DFT results

compound, method, remark, result
amorphous In64Sn18Zn13Si5 oxide, r2SCAN+rVV10, a learned potential made the glass; this method failed its lab check; its conductivities tend to be low, thermal conductivity at 100 K from Allen-Feldman theory 0.432 W m⁻¹ K⁻¹; thermal conductivity at 150 K from Allen-Feldman theory 0.569 W m⁻¹ K⁻¹; thermal conductivity at 200 K from Allen-Feldman theory 0.662 W m⁻¹ K⁻¹; thermal conductivity at 250 K from Allen-Feldman theory 0.726 W m⁻¹ K⁻¹; thermal conductivity at 400 K from Allen-Feldman theory 0.822 W m⁻¹ K⁻¹; thermal conductivity at 500 K from Allen-Feldman theory 0.851 W m⁻¹ K⁻¹
amorphous Al79Hf16Ta5 oxide, r2SCAN+rVV10, a learned potential made the glass; this method failed its lab check; its conductivities tend to be low, thermal conductivity at 600 K from Allen-Feldman theory 1.44 W m⁻¹ K⁻¹
Ge0.48As0.13Te0.39 glass, r2SCAN+rVV10, a learned potential made the glass; this method failed its lab check; its conductivities tend to be low, thermal conductivity at 600 K from Allen-Feldman theory 0.178 W m⁻¹ K⁻¹
In0.75Hf0.25O1.625 glass, r2SCAN+rVV10, a learned potential made the glass; this method failed its lab check; its conductivities tend to be low, thermal conductivity at 100 K from Allen-Feldman theory 0.437 W m⁻¹ K⁻¹; thermal conductivity at 150 K from Allen-Feldman theory 0.577 W m⁻¹ K⁻¹; thermal conductivity at 200 K from Allen-Feldman theory 0.676 W m⁻¹ K⁻¹; thermal conductivity at 250 K from Allen-Feldman theory 0.745 W m⁻¹ K⁻¹; thermal conductivity at 400 K from Allen-Feldman theory 0.851 W m⁻¹ K⁻¹; thermal conductivity at 500 K from Allen-Feldman theory 0.882 W m⁻¹ K⁻¹
Nb0.78La0.22O2.28 glass, r2SCAN+rVV10, a learned potential made the glass; this method failed its lab check; its conductivities tend to be low, thermal conductivity at 600 K from Allen-Feldman theory 0.860 W m⁻¹ K⁻¹
Ge0.31Sb0.16Se0.53 glass, r2SCAN+rVV10, a learned potential made the glass; this method failed its lab check; its conductivities tend to be low, thermal conductivity at 600 K from Allen-Feldman theory 0.184 W m⁻¹ K⁻¹
amorphous Hf50Mg26Al24 oxynitride with 50% N, r2SCAN+rVV10, a learned potential made the glass; this method failed its lab check; its conductivities tend to be low, thermal conductivity at 600 K from Allen-Feldman theory 0.959 W m⁻¹ K⁻¹
In0.57Ga0.43O1.5 glass, r2SCAN+rVV10, a learned potential made the glass; this method failed its lab check; its conductivities tend to be low, thermal conductivity at 600 K from Allen-Feldman theory 0.902 W m⁻¹ K⁻¹
amorphous Ti66W22Nb12 oxide, r2SCAN+rVV10, a learned potential made the glass; this method failed its lab check; its conductivities tend to be low, thermal conductivity at 600 K from Allen-Feldman theory 1.04 W m⁻¹ K⁻¹
Si0.74C0.26 glass (2.414 g/cm3), r2SCAN+rVV10, a learned potential made the glass; this method failed its lab check; its conductivities tend to be low, thermal conductivity at 100 K from Allen-Feldman theory 0.419 W m⁻¹ K⁻¹; thermal conductivity at 150 K from Allen-Feldman theory 0.592 W m⁻¹ K⁻¹; thermal conductivity at 200 K from Allen-Feldman theory 0.698 W m⁻¹ K⁻¹; thermal conductivity at 250 K from Allen-Feldman theory 0.763 W m⁻¹ K⁻¹; thermal conductivity at 400 K from Allen-Feldman theory 0.853 W m⁻¹ K⁻¹; thermal conductivity at 500 K from Allen-Feldman theory 0.878 W m⁻¹ K⁻¹
amorphous Y2O3, r2SCAN+rVV10, a learned potential made the glass; this method failed its lab check; its conductivities tend to be low, thermal conductivity at 600 K from Allen-Feldman theory 1.03 W m⁻¹ K⁻¹
amorphous C84Si9O7 at 2.307 g/cm³, r2SCAN+rVV10, a learned potential made the glass; this method failed its lab check; its conductivities tend to be low, thermal conductivity at 100 K from Allen-Feldman theory 0.424 W m⁻¹ K⁻¹; thermal conductivity at 150 K from Allen-Feldman theory 0.736 W m⁻¹ K⁻¹; thermal conductivity at 200 K from Allen-Feldman theory 1.02 W m⁻¹ K⁻¹; thermal conductivity at 250 K from Allen-Feldman theory 1.27 W m⁻¹ K⁻¹; thermal conductivity at 400 K from Allen-Feldman theory 1.77 W m⁻¹ K⁻¹; thermal conductivity at 500 K from Allen-Feldman theory 1.97 W m⁻¹ K⁻¹
amorphous Si56Al23Mg21 oxide, r2SCAN+rVV10, a learned potential made the glass; this method failed its lab check; its conductivities tend to be low, thermal conductivity at 100 K from Allen-Feldman theory 0.466 W m⁻¹ K⁻¹; thermal conductivity at 150 K from Allen-Feldman theory 0.671 W m⁻¹ K⁻¹; thermal conductivity at 200 K from Allen-Feldman theory 0.816 W m⁻¹ K⁻¹; thermal conductivity at 250 K from Allen-Feldman theory 0.920 W m⁻¹ K⁻¹; thermal conductivity at 400 K from Allen-Feldman theory 1.10 W m⁻¹ K⁻¹; thermal conductivity at 500 K from Allen-Feldman theory 1.16 W m⁻¹ K⁻¹
amorphous Al oxynitride with 43% N, r2SCAN+rVV10, a learned potential made the glass; this method failed its lab check; its conductivities tend to be low, thermal conductivity at 100 K from Allen-Feldman theory 0.583 W m⁻¹ K⁻¹; thermal conductivity at 150 K from Allen-Feldman theory 0.956 W m⁻¹ K⁻¹; thermal conductivity at 200 K from Allen-Feldman theory 1.24 W m⁻¹ K⁻¹; thermal conductivity at 250 K from Allen-Feldman theory 1.45 W m⁻¹ K⁻¹; thermal conductivity at 400 K from Allen-Feldman theory 1.80 W m⁻¹ K⁻¹; thermal conductivity at 500 K from Allen-Feldman theory 1.91 W m⁻¹ K⁻¹
Hf0.78Zr0.22O2 glass, r2SCAN+rVV10, a learned potential made the glass; this method failed its lab check; its conductivities tend to be low, thermal conductivity at 600 K from Allen-Feldman theory 1.04 W m⁻¹ K⁻¹
Zr0.89Hf0.11O2 glass, r2SCAN+rVV10, a learned potential made the glass; this method failed its lab check; its conductivities tend to be low, thermal conductivity at 100 K from Allen-Feldman theory 0.492 W m⁻¹ K⁻¹; thermal conductivity at 150 K from Allen-Feldman theory 0.704 W m⁻¹ K⁻¹; thermal conductivity at 200 K from Allen-Feldman theory 0.856 W m⁻¹ K⁻¹; thermal conductivity at 250 K from Allen-Feldman theory 0.961 W m⁻¹ K⁻¹; thermal conductivity at 400 K from Allen-Feldman theory 1.12 W m⁻¹ K⁻¹; thermal conductivity at 500 K from Allen-Feldman theory 1.17 W m⁻¹ K⁻¹
amorphous Si71C23O6 at 2.424 g/cm³, r2SCAN+rVV10, a learned potential made the glass; this method failed its lab check; its conductivities tend to be low, thermal conductivity at 600 K from Allen-Feldman theory 0.840 W m⁻¹ K⁻¹
Si0.62N0.07O0.07H0.24 glass (2.115 g/cm3), r2SCAN+rVV10, a learned potential made the glass; the alloy has partly unmixed; this method failed its lab check; its conductivities tend to be low, thermal conductivity at 100 K from Allen-Feldman theory 0.331 W m⁻¹ K⁻¹; thermal conductivity at 150 K from Allen-Feldman theory 0.432 W m⁻¹ K⁻¹; thermal conductivity at 200 K from Allen-Feldman theory 0.493 W m⁻¹ K⁻¹; thermal conductivity at 250 K from Allen-Feldman theory 0.530 W m⁻¹ K⁻¹; thermal conductivity at 400 K from Allen-Feldman theory 0.583 W m⁻¹ K⁻¹; thermal conductivity at 500 K from Allen-Feldman theory 0.598 W m⁻¹ K⁻¹
In0.67Zn0.33O1.34 glass, r2SCAN+rVV10, a learned potential made the glass; this method failed its lab check; its conductivities tend to be low, thermal conductivity at 600 K from Allen-Feldman theory 0.861 W m⁻¹ K⁻¹
"AlHfOxNy glass (Al:Hf = 80:20, O:N = 50:50)", r2SCAN+rVV10, a learned potential made the glass; this method failed its lab check; its conductivities tend to be low, thermal conductivity at 600 K from Allen-Feldman theory 1.31 W m⁻¹ K⁻¹
Ti0.6Ta0.4O2.2 glass, r2SCAN+rVV10, a learned potential made the glass; this method failed its lab check; its conductivities tend to be low, thermal conductivity at 100 K from Allen-Feldman theory 0.406 W m⁻¹ K⁻¹; thermal conductivity at 150 K from Allen-Feldman theory 0.577 W m⁻¹ K⁻¹; thermal conductivity at 200 K from Allen-Feldman theory 0.703 W m⁻¹ K⁻¹; thermal conductivity at 250 K from Allen-Feldman theory 0.796 W m⁻¹ K⁻¹; thermal conductivity at 400 K from Allen-Feldman theory 0.954 W m⁻¹ K⁻¹; thermal conductivity at 500 K from Allen-Feldman theory 1.01 W m⁻¹ K⁻¹
amorphous Si42Se58, r2SCAN+rVV10, a learned potential made the glass; this method failed its lab check; its conductivities tend to be low, thermal conductivity at 100 K from Allen-Feldman theory 0.134 W m⁻¹ K⁻¹; thermal conductivity at 150 K from Allen-Feldman theory 0.151 W m⁻¹ K⁻¹; thermal conductivity at 200 K from Allen-Feldman theory 0.162 W m⁻¹ K⁻¹; thermal conductivity at 250 K from Allen-Feldman theory 0.168 W m⁻¹ K⁻¹; thermal conductivity at 400 K from Allen-Feldman theory 0.177 W m⁻¹ K⁻¹; thermal conductivity at 500 K from Allen-Feldman theory 0.180 W m⁻¹ K⁻¹
"HfLaOxNy glass (Hf:La = 61:39, O:N = 61:39)", r2SCAN+rVV10, a learned potential made the glass; this method failed its lab check; its conductivities tend to be low, thermal conductivity at 600 K from Allen-Feldman theory 0.850 W m⁻¹ K⁻¹
In0.48Zn0.26Zr0.26O1.5 glass, r2SCAN+rVV10, a learned potential made the glass; this method failed its lab check; its conductivities tend to be low, thermal conductivity at 100 K from Allen-Feldman theory 0.462 W m⁻¹ K⁻¹; thermal conductivity at 150 K from Allen-Feldman theory 0.617 W m⁻¹ K⁻¹; thermal conductivity at 200 K from Allen-Feldman theory 0.724 W m⁻¹ K⁻¹; thermal conductivity at 250 K from Allen-Feldman theory 0.797 W m⁻¹ K⁻¹; thermal conductivity at 400 K from Allen-Feldman theory 0.907 W m⁻¹ K⁻¹; thermal conductivity at 500 K from Allen-Feldman theory 0.939 W m⁻¹ K⁻¹